First-principles data

* CaCoGa5 intermetallic (P4/mmm, no. 123): DFT (r2SCAN) net magnetic moment 0.00 μB per atom